DFT results

Compound; Symmetry; Theory; Result
CuCoTeO6; Pc; r2SCAN+U; C46 -0.9 GPa
C14H12F2MgO6; P2_1/c; r2SCAN+rVV10; "C44 10.7 GPa; C55 9.8 GPa; C66 8.6 GPa; C15 11.9 GPa; C25 1.1 GPa; C35 3.5 GPa"
InS6Y3; Pnnm; DFT-r2SCAN; "C44 41.3 GPa; C55 40.1 GPa; C66 39.0 GPa"
C10H14ClMnN5O5; P-1; r2SCAN+rVV10; "C24 6.2 GPa; C25 7.9 GPa; C26 2.3 GPa; C34 3.2 GPa; C35 6.0 GPa; C36 -0.2 GPa"
GaPd2Tb; Pnma; DFT-r2SCAN; "C44 34.9 GPa; C55 45.0 GPa; C66 41.4 GPa"
Ag2PdZn6; P-62m; DFT-r2SCAN; "C11 156 GPa; C12 107 GPa; C13 77.5 GPa; C33 130 GPa; C44 5.1 GPa"
Al2O7Rb2Sb2; P-3m1; DFT-r2SCAN; "C11 143 GPa; C12 55.3 GPa; C13 16.8 GPa; C33 57.1 GPa; C44 13.0 GPa; C14 -2.1 GPa"
Al3GaPd2Sc2; Cm; DFT-r2SCAN; "C11 192 GPa; C12 73.4 GPa; C13 73.5 GPa; C22 197 GPa; C23 99.3 GPa; C33 154 GPa"
AgO8S2Sb; R-3; DFT-r2SCAN; C15 -0.8 GPa
potassium orthogermanate; P-1; DFT-r2SCAN; "C24 4.6 GPa; C25 7.8 GPa; C26 4.6 GPa; C34 -6.2 GPa; C35 -4.7 GPa; C36 2.1 GPa"
C16H16N2O10Zn; P1; r2SCAN+rVV10; "C45 0.8 GPa; C46 3.1 GPa; C56 -1.0 GPa"
CoTi2Zr; Cmcm; DFT-r2SCAN; "C44 15.6 GPa; C55 49.9 GPa; C66 70.4 GPa"
Cu2Ni3Zn4; C2/m; DFT-r2SCAN; "C44 84.1 GPa; C55 44.9 GPa; C66 97.0 GPa; C15 45.2 GPa; C25 -13.9 GPa; C35 -30.6 GPa"
Ba3Cu2O10PtY2; C2/m; DFT-r2SCAN; "C44 52.5 GPa; C55 63.0 GPa; C66 41.0 GPa; C15 -23.4 GPa; C25 3.2 GPa; C35 -4.4 GPa"
MgCoSb; R-3m; DFT-r2SCAN; "C11 153 GPa; C12 60.3 GPa; C13 26.0 GPa; C33 171 GPa; C44 60.5 GPa; C14 4.1 GPa"
dysprosium oxysulfate; C2/c; DFT-r2SCAN; "C11 188 GPa; C12 115 GPa; C13 98.7 GPa; C22 234 GPa; C23 87.9 GPa; C33 217 GPa"
La4PtSSe2; P2/m; r2SCAN+rVV10; "C44 42.5 GPa; C55 39.8 GPa; C66 31.2 GPa; C15 -7.7 GPa; C25 17.2 GPa; C35 4.3 GPa"
ErGa; Cmcm; DFT-r2SCAN; "C11 121 GPa; C12 45.6 GPa; C13 56.4 GPa; C22 155 GPa; C23 38.4 GPa; C33 133 GPa"
C9H14O4S; P-1; r2SCAN+rVV10; "C44 10.0 GPa; C55 7.5 GPa; C66 6.4 GPa; C14 2.0 GPa; C15 -0.5 GPa; C16 1.5 GPa"
Ba2HfO6V; I4/mmm; r2SCAN+U; "C11 303 GPa; C12 82.9 GPa; C13 103 GPa; C33 356 GPa; C44 102 GPa; C66 108 GPa"
AgCaIn; Imm2; DFT-r2SCAN; "C11 98.3 GPa; C12 24.2 GPa; C13 49.9 GPa; C22 77.2 GPa; C23 33.8 GPa; C33 81.0 GPa"
F2Fe2HO3P; Pnma; r2SCAN+U; "C44 32.3 GPa; C55 32.3 GPa; C66 40.2 GPa"
C18H42N4O4; P-1; r2SCAN+rVV10; "C11 42.9 GPa; C12 19.0 GPa; C13 10.4 GPa; C22 45.2 GPa; C23 18.0 GPa; C33 20.9 GPa"
In2Pt9Sc; P4/mmm; DFT-r2SCAN; "C11 299 GPa; C12 179 GPa; C13 180 GPa; C33 295 GPa; C44 92.5 GPa; C66 95.4 GPa"